Computed values

TiBaOF4 (Pbcm, No. 57), electron carriers; HSE06 with spin–orbit coupling; Seebeck coefficient S at T = 900 K and doping concentration 1e+18 cm⁻³: -789 uV/K; Seebeck coefficient S at T = 900 K and doping concentration 1e+19 cm⁻³: -591 uV/K; Seebeck coefficient S at T = 900 K and doping concentration 1e+20 cm⁻³: -392 uV/K; Seebeck coefficient S at T = 900 K and doping concentration 1e+21 cm⁻³: -187 uV/K
calcium aluminum nitride Ca3AlN3 (P21/c, No. 14), electron carriers; HSE06 with spin–orbit coupling; Seebeck coefficient S at T = 900 K and doping concentration 1e+18 cm⁻³: -525 uV/K; Seebeck coefficient S at T = 900 K and doping concentration 1e+19 cm⁻³: -330 uV/K; Seebeck coefficient S at T = 900 K and doping concentration 1e+20 cm⁻³: -162 uV/K; Seebeck coefficient S at T = 900 K and doping concentration 1e+21 cm⁻³: -96 uV/K